At the rVV10 level, Bi₂Sb₂STeSe₄ [Cm] (remark: doubtful: it includes the strain energy of another functional's geometry) shows an E_mix (ref. Bi₂Sb₂STe₅ and Bi₂Sb₂SSe₅, both C2/m) of 1.646 meV atom⁻¹.